Relaxed structures from a DFT study of these cases:
- the reaction Mn(CH3COO)* + Cl* + CH3COOH(g) → Mn(CH3COO)2* + HCl(g) at a top Mn atom (originally bonded to 5 Cl) on MnCl2(10-14)
- the reaction Mn(CH3COO)2* → Mn vacancy + Mn(CH3COO)2(g) at a top Mn atom (originally bonded to 5 Cl) on MnCl2(10-14)
- the reaction Mn* + 2 Cl* → Mn vacancy + MnCl2(g) at a top Mn atom (originally bonded to 5 Cl) on MnCl2(10-14)
- the reaction Mn* + 2 Cl* + 2 CH3COOH(g) → Mn vacancy + Mn(CH3COO)2(g) + 2 HCl(g) at a top Mn atom (originally bonded to 5 Cl) on MnCl2(10-14)
- the etch reaction MnCl2(s) + 2 CH3COOH(g) → Mn(CH3COO)2(g) + 2 HCl(g) of bulk MnCl2 (R-3m)
- a top Mn atom (originally bonded to 5 Cl) carrying 1 CH3COO (the surface has 1 Cl fewer) on MnCl2(10-14)
- a top Mn atom (originally bonded to 5 Cl) carrying 2 CH3COO (the surface has 2 Cl fewer) on MnCl2(10-14)

They can include metastable forms and reference structures, such as a clean host or a free molecule. Learned potentials proposed many of the starting structures, and made any amorphous part.

A slab (4 C, 46 Cl, 6 H, 24 Mn and 4 O atoms, net moment 120 μB), relaxed in r2SCAN+rVV10 with the first 18 atoms held:
84
Lattice="13.1473 0 0 5.2802 12.0403 0 0 0 27.5" pbc="T T F"
Cl 13.055 0.14 6
Cl 2.979 2.147 6
Cl 6.051 4.154 6
Cl 9.121 6.161 6
Cl 12.193 8.168 6
Cl 15.264 10.174 6
Cl 8.175 0.903 6.336
Cl 11.246 2.909 6.336
Cl 14.317 4.916 6.336
Cl 4.241 6.923 6.336
Cl 7.312 8.93 6.336
Cl 10.383 10.937 6.336
Mn 10.707 0.38 6.488
Mn 13.779 2.386 6.488
Mn 3.703 4.393 6.488
Mn 6.774 6.4 6.488
Mn 9.845 8.407 6.488
Mn 12.916 10.414 6.488
Mn 8.012 1.148 8.818
Mn 11.105 3.134 8.825
Mn 14.179 5.13 8.829
Mn 4.1 7.148 8.831
Mn 7.156 9.19 8.842
Cl 10.523 0.659 8.92
Cl 5.525 1.582 8.908
Cl 13.611 2.652 8.927
Cl 8.63 3.591 8.865
Cl 3.531 4.656 8.929
Cl 11.704 5.582 8.859
Cl 6.599 6.691 8.921
Cl 14.767 7.572 8.867
Cl 9.657 8.7 8.929
Cl 4.677 9.597 8.879
Cl 12.705 10.707 8.926
Mn 10.198 11.184 8.857
Cl 7.744 11.617 8.967
Cl 6.091 4.201 11.345
Cl 9.154 6.178 11.328
Cl 12.199 8.16 11.332
Cl 15.239 10.136 11.299
Cl 13.027 0.126 11.382
Cl 7.978 1.245 11.358
Cl 11.056 3.248 11.383
Mn 8.578 3.682 11.421
Cl 14.113 5.225 11.397
Mn 11.645 5.683 11.407
Cl 4.031 7.239 11.394
Mn 14.707 7.665 11.424
Cl 7.07 9.234 11.418
Mn 4.602 9.698 11.439
Mn 5.502 1.687 11.462
Cl 2.993 2.118 11.534
Cl 10.136 11.285 11.471
Mn 7.645 11.687 11.622
Mn 15.021 10.47 13.722
O 7.103 11.703 13.676
Mn 12.816 0.287 13.849
Mn 5.975 4.483 13.788
Mn 8.997 6.445 13.758
Mn 12.061 8.43 13.766
Cl 5.616 2.004 13.92
Cl 8.51 3.963 13.926
Cl 11.522 5.903 13.934
Cl 14.533 7.898 13.924
Cl 10.408 0.7 13.97
Mn 3 2.474 13.957
Cl 4.343 9.851 13.962
O 14.087 2.479 14.242
Cl 6.673 6.732 14.319
Cl 9.715 8.692 14.252
Cl 12.709 10.675 14.325
Cl 3.657 4.73 14.429
C 7.698 11.8 14.826
O 3.092 0.763 15.131
H 7.202 9.781 15.349
C 13.633 2.277 15.425
O 13.066 1.189 15.704
C 7.472 10.718 15.829
H 13.016 4.128 16.201
H 14.73 3.829 16.409
C 13.748 3.355 16.452
H 8.352 10.601 16.457
H 6.642 11.04 16.466
H 13.541 2.971 17.446

A slab (4 C, 46 Cl, 6 H, 24 Mn and 4 O atoms, net moment 120 μB), relaxed in r2SCAN+rVV10 with the first 18 atoms held:
84
Lattice="13.1473 0 0 5.2802 12.0403 0 0 0 27.5" pbc="T T F"
Cl 13.055 0.14 6
Cl 2.979 2.147 6
Cl 6.051 4.154 6
Cl 9.121 6.161 6
Cl 12.193 8.168 6
Cl 15.264 10.174 6
Cl 8.175 0.903 6.336
Cl 11.246 2.909 6.336
Cl 14.317 4.916 6.336
Cl 4.241 6.923 6.336
Cl 7.312 8.93 6.336
Cl 10.383 10.937 6.336
Mn 10.707 0.38 6.488
Mn 13.779 2.386 6.488
Mn 3.703 4.393 6.488
Mn 6.774 6.4 6.488
Mn 9.845 8.407 6.488
Mn 12.916 10.414 6.488
Mn 8.008 1.143 8.819
Mn 11.111 3.123 8.82
Mn 14.193 5.114 8.822
Cl 11.715 5.565 8.849
Mn 4.11 7.158 8.831
Cl 14.774 7.561 8.833
Cl 10.527 0.654 8.918
Cl 5.525 1.589 8.92
Cl 13.619 2.637 8.928
Cl 8.632 3.58 8.853
Cl 3.544 4.658 8.928
Cl 6.603 6.696 8.926
Cl 9.641 8.708 8.933
Mn 7.145 9.195 8.862
Cl 4.684 9.6 8.918
Cl 12.694 10.708 8.92
Mn 10.189 11.194 8.854
Cl 7.737 11.618 9.005
Cl 15.213 10.139 11.179
Cl 6.108 4.203 11.337
Cl 9.168 6.153 11.299
Cl 12.204 8.139 11.27
Cl 7.983 1.235 11.366
Cl 11.063 3.222 11.372
Mn 8.589 3.667 11.402
Cl 14.131 5.218 11.379
Mn 11.662 5.654 11.396
Cl 4.021 7.237 11.403
Mn 14.701 7.656 11.373
Cl 13.041 0.104 11.457
Mn 5.496 1.699 11.486
Cl 7.038 9.244 11.484
Mn 4.571 9.696 11.53
Cl 10.16 11.289 11.466
Cl 3.004 2.143 11.568
Mn 7.687 11.689 11.669
O 17.075 9.836 13.578
Mn 14.974 10.516 13.55
Mn 9.057 6.4 13.728
Mn 12.06 8.429 13.695
O 7.291 11.819 13.715
Mn 6.003 4.469 13.776
Mn 12.871 0.535 13.861
Cl 5.592 2.027 13.938
Cl 8.533 3.932 13.909
Cl 11.547 5.902 13.906
Cl 14.516 7.928 13.87
Mn 2.904 2.621 13.999
Cl 10.444 0.666 14.119
Cl 9.722 8.679 14.123
Cl 12.684 10.7 14.221
Cl 13.626 2.743 14.254
Cl 6.737 6.714 14.316
Cl 3.686 4.84 14.384
C 4.467 9.906 14.76
C 7.852 11.956 14.873
H 4.178 7.815 15.135
O 5.041 10.94 15.147
O 3.031 1.015 15.25
H 7.539 9.891 15.378
C 4.302 8.745 15.683
C 7.908 10.807 15.824
H 8.937 10.679 16.158
H 16.543 8.915 16.273
H 5.142 8.689 16.372
H 7.306 11.067 16.696

A slab (4 C, 46 Cl, 6 H, 24 Mn and 4 O atoms, net moment 120 μB), relaxed in r2SCAN+rVV10 with the first 18 atoms held:
84
Lattice="13.1473 0 0 5.2802 12.0403 0 0 0 27.5" pbc="T T F"
Cl 13.055 0.14 6
Cl 2.979 2.147 6
Cl 6.051 4.154 6
Cl 9.121 6.161 6
Cl 12.193 8.168 6
Cl 15.264 10.174 6
Cl 8.175 0.903 6.336
Cl 11.246 2.909 6.336
Cl 14.317 4.916 6.336
Cl 4.241 6.923 6.336
Cl 7.312 8.93 6.336
Cl 10.383 10.937 6.336
Mn 10.707 0.38 6.488
Mn 13.779 2.386 6.488
Mn 3.703 4.393 6.488
Mn 6.774 6.4 6.488
Mn 9.845 8.407 6.488
Mn 12.916 10.414 6.488
Mn 8.014 1.139 8.829
Mn 11.105 3.132 8.826
Mn 14.179 5.132 8.825
Mn 4.103 7.139 8.827
Cl 14.766 7.578 8.848
Mn 7.163 9.187 8.842
Cl 10.521 0.658 8.918
Cl 5.54 1.576 8.944
Cl 13.611 2.653 8.929
Cl 8.626 3.583 8.868
Cl 3.532 4.649 8.927
Cl 11.699 5.578 8.87
Cl 6.605 6.685 8.923
Cl 9.661 8.701 8.928
Cl 4.685 9.586 8.87
Cl 12.707 10.702 8.927
Mn 10.201 11.185 8.862
Cl 7.746 11.622 8.968
Cl 9.153 6.176 11.342
Cl 12.193 8.166 11.32
Cl 15.24 10.161 11.265
Cl 12.988 0.107 11.353
Cl 8.006 1.235 11.393
Cl 11.041 3.236 11.387
Mn 8.57 3.688 11.419
Cl 6.095 4.185 11.368
Cl 14.117 5.241 11.38
Mn 11.65 5.672 11.424
Cl 4.02 7.228 11.376
Mn 14.698 7.676 11.394
Cl 7.089 9.243 11.416
Mn 4.619 9.676 11.431
Mn 5.52 1.661 11.519
Cl 10.129 11.269 11.483
Cl 3.033 2.11 11.55
Mn 7.632 11.708 11.612
Mn 12.054 8.447 13.749
Mn 15.056 10.45 13.662
O 7.057 11.741 13.675
Mn 12.843 0.385 13.807
Mn 5.972 4.466 13.807
Mn 9.02 6.449 13.774
Cl 8.533 3.936 13.938
Cl 11.518 5.93 13.937
Cl 14.528 7.915 13.898
Cl 4.361 9.816 13.903
Cl 5.602 2.003 13.971
Mn 2.899 2.539 13.995
Cl 13.638 2.691 14.003
O 10.487 0.274 14.179
Cl 6.703 6.705 14.349
Cl 9.717 8.716 14.272
Cl 12.741 10.706 14.279
Cl 3.652 4.761 14.405
C 7.633 11.856 14.836
O 3.007 0.829 15.143
C 10.796 0.558 15.408
H 7.208 9.821 15.353
O 11.999 0.583 15.744
C 7.4 10.775 15.838
H 9.273 1.847 16.061
H 8.899 0.156 16.3
C 9.703 0.89 16.366
H 6.509 11.054 16.412
H 8.239 10.711 16.526
H 10.085 0.964 17.38

A slab (4 C, 46 Cl, 6 H, 24 Mn and 4 O atoms, net moment 120 μB), relaxed in r2SCAN+rVV10 with the first 18 atoms held:
84
Lattice="13.1473 0 0 5.2802 12.0403 0 0 0 27.5" pbc="T T F"
Cl 13.055 0.14 6
Cl 2.979 2.147 6
Cl 6.051 4.154 6
Cl 9.121 6.161 6
Cl 12.193 8.168 6
Cl 15.264 10.174 6
Cl 8.175 0.903 6.336
Cl 11.246 2.909 6.336
Cl 14.317 4.916 6.336
Cl 4.241 6.923 6.336
Cl 7.312 8.93 6.336
Cl 10.383 10.937 6.336
Mn 10.707 0.38 6.488
Mn 13.779 2.386 6.488
Mn 3.703 4.393 6.488
Mn 6.774 6.4 6.488
Mn 9.845 8.407 6.488
Mn 12.916 10.414 6.488
Mn 8.014 1.136 8.834
Mn 11.097 3.133 8.824
Mn 14.177 5.135 8.82
Mn 4.09 7.177 8.838
Mn 10.229 11.185 8.824
Cl 10.532 0.657 8.928
Cl 5.542 1.593 8.907
Cl 13.603 2.649 8.93
Cl 8.613 3.58 8.866
Cl 3.525 4.672 8.926
Cl 11.696 5.579 8.871
Cl 6.583 6.672 8.923
Cl 14.755 7.591 8.857
Cl 9.655 8.684 8.923
Mn 7.148 9.158 8.856
Cl 12.746 10.695 8.91
Cl 4.684 9.618 8.951
Cl 7.754 11.586 8.988
Cl 15.236 10.18 11.304
Cl 10.307 11.244 11.345
Cl 7.969 1.243 11.406
Cl 11.02 3.222 11.373
Mn 8.55 3.677 11.415
Cl 6.047 4.16 11.372
Cl 14.124 5.247 11.373
Mn 11.64 5.654 11.418
Cl 9.131 6.155 11.365
Cl 4 7.245 11.406
Mn 14.687 7.697 11.404
Cl 12.181 8.154 11.35
Cl 7.054 9.152 11.44
Mn 5.476 1.662 11.497
Cl 2.966 2.072 11.497
Mn 4.603 9.706 11.568
Mn 7.793 11.565 11.58
Cl 13.18 0.094 11.665
O 17.174 9.729 13.628
O 8.25 11.242 13.56
Mn 15.074 10.417 13.715
Mn 2.582 2.784 13.822
Mn 5.913 4.412 13.805
Mn 9.008 6.359 13.806
Mn 12.025 8.412 13.786
Cl 8.445 3.875 13.942
Cl 11.512 5.877 13.906
Cl 14.513 7.89 13.93
Cl 5.336 1.983 13.984
Mn 13.072 0.682 14.08
Cl 13.35 3.065 14.089
Cl 6.66 6.66 14.309
Cl 12.728 10.676 14.264
Cl 3.585 4.855 14.383
Cl 10.645 0.479 14.495
Cl 9.73 8.548 14.496
O 2.087 0.934 14.619
C 8.137 11.931 14.587
C 4.731 9.861 14.708
O 5.516 10.815 14.879
H 4.188 7.909 15.408
H 9.888 11.273 15.594
C 4.504 8.871 15.804
C 8.865 11.559 15.834
H 8.372 10.681 16.258
H 5.395 8.772 16.419
H 16.847 9.265 16.436
H 3.562 0.331 16.555

A molecule (4 C, 6 H, 1 Mn and 4 O atoms, net moment 5 μB), relaxed in r2SCAN+rVV10:
15
pbc="F F F"
Mn -0.014 -0.016 0.026
O -0.87 1.241 1.44
C 0.143 2.004 1.331
C 0.217 3.27 2.121
O 1.075 1.685 0.527
H -0.403 4.019 1.624
H -0.193 3.115 3.117
H 1.239 3.636 2.168
O 0.377 -2.049 -0.147
C -0.156 -2.022 -1.303
C -0.209 -3.261 -2.134
O -0.618 -0.923 -1.747
H 0.767 -3.399 -2.605
H -0.394 -4.129 -1.504
H -0.961 -3.172 -2.913
